DFT results

r2SCAN gives a (010) slab of ordered Ga0.75Al0.25 (space group Cmmm) (terminated by a half layer of GaAl, with 2 Ga beneath) a directionally averaged tensile surface stress of 1.6 N/m.